DFT results

| Formula | Symmetry | Case | Theory | Result | expt. |
|---|---|---|---|---|---|
| MgZnC | P4_2/mmc, #131 | - | HSE | volume 12.3 Å^3/atom | - |
| Mg2CdZn4O7 | R3m, #160 | -1.5% uniaxial deformation along [0001] | GGA-PBEsol | CBM effective mass 0.16 mₑ | - |
| Ru2IrCo3Ni2 | Pmmm, #47 | (001)-plane biaxial strain: -0.75% | GGA-PBEsol | net magnetization 0.68 μ_B/atom | - |
| AgInS2 (AIS) | R-3m, #166 | under an applied pressure of 4 GPa | HSE | computed band-gap energy 0.91 eV | AgInS2 (chalcopyrite, I-42d) at ambient pressure: band gap = 1.91 eV (300 K, direct, unpolarised light, photoconductivity) |